Calculated properties

We ran r2SCAN on an O atom (bonded to 1 In and 2 Ga; 3.84 Å from the defect) at interstitial H (charge -1; as a hydroxyl; nearest metals Zn at 2.4 Å, Zn at 2.5 Å, Ga at 2.5 Å, Ga at 2.5 Å and In at 2.8 Å) in amorphous form of InGaZnO₄ (remark: such values missed their lab check; a learned potential made the glass; metals trap two of the electrons, and in HSE06 such forms are almost never as stable as charge +1) and found that its nuclear quadrupole coupling constant C_Q of ¹⁷O is 4.46 MHz and its η_Q is 0.45.